| Crystal | Symmetry | Case | Method | Remark | Result | experiment |
|---|---|---|---|---|---|---|
| Br7 Ca2 I1 Pb2 | Cm, no. 8 | - | rev-vdW-DF2 | - | computed direct gap Eg,dir 3.124 eV | - |
| alpha-Ga₂O₃ | - | (101̄0)-plane biaxial strain: -1.2% | HSE06 | - | computed direct gap Eg,dir 5.004 eV | unstrained Ga2O3 (α (corundum), R-3c): smallest direct gap = 5.3 eV |
| TiW | Cmmm | - | EAM (force field) | - | volume 16.8 Å3/atom | - |
| beta-CuAlO₂ | - | - | AM05 | - | computed bandgap energy 0.48 eV | - |
| Al1 As3 Bi1 Ga1 | C222₁, no. 20 | - | PBEsol | - | volume 26.5 Å3/atom | - |
| Li4SrSb2 | R-3m | - | PBEsol | - | mass density 3.777 g/cc; average nearest-neighbour interatomic distance 2.841 angstrom; cell length a 4.676 angstrom; unit cell dimension c 25.00 angstrom; average distance from the Sb site to its 7 nearest neighbors 2.847 angstrom | - |
| LaAuZnP2 | P3m1 | - | PBEsol | doubtful: the cell is unstable against strain in DFT | elastic stiffness constant C11 167.4 GPa; elastic stiffness constant C12 54.94 GPa; elastic stiffness constant C13 56.81 GPa; elastic stiffness constant C33 156.7 GPa; elastic stiffness constant C44 -35.85 GPa | - |
| C1 N3 Ru1 W3 | P6̄m2, no. 187 | with the lattice vectors of NbW₃CN₃ | WC | - | computed bandgap energy 0.00 eV | - |